Computed values

Compound & Symmetry & Case & Method & Remark & Result & experiment \\
\hline
La$_{4}$SnPb$_{3}$O$_{4}$ & I4mm & - & rev-vdW-DF2 & doubtful: it includes the strain energy of another functional's geometry & energy of mixing from LaSnO and LaPbO in the P4/nmm structure 1.908 meV/atom & - \\
Au$_{2}$CuVTe$_{4}$ & P$\bar{4}$2m & - & HSE06 & doubtful: two programs disagree under PBEsol & volume 29.6 Å³/atom & - \\
wurtzite cadmium(II) sulfide & P6$_{3}$mc & under uniaxial strain of +2% in the [0001] direction & LDA & - & computed band gap 0.85 eV & unstrained CdS (wurtzite, P63mc): band gap 2.5 eV \\
BaCaScTaO$_{6}$ & F$\bar{4}$3m & - & LDA & - & mean electron effective mass 0.53 m_e & - \\